DFT results

VSnTe4 (space group #187) / DFT-HSE06 / calculated band gap: 0.00 eV